MnRhAsBi (P3m1) by GGA-PBEsol => electronic DOS in a window of about ±0.2 eV centered on the Fermi energy 0.641 states/eV per atom, mean magnitude of the group velocity on the Fermi surface 4.191 10⁵ m/s, spin polarization near the Fermi level -0.80 %, largest on-site spin moment 3.591 μB
PSbTe2Th2 (P-4m2) by PBEsol+SOC => electronic DOS in a window of about ±0.2 eV centered on the Fermi energy 0.369 states/eV per atom
GaAlNSb (Pmm2) by r²SCAN => electronic DOS in a window of about ±0.2 eV centered on the Fermi energy 0.272 states/eV per atom, mean magnitude of the group velocity on the Fermi surface 7.852 10⁵ m/s
CGeNbSn (Pmm2) by optB88-vdW => electronic DOS in a window of about ±0.2 eV centered on the Fermi energy 0.673 states/eV per atom, mean magnitude of the group velocity on the Fermi surface 3.863 10⁵ m/s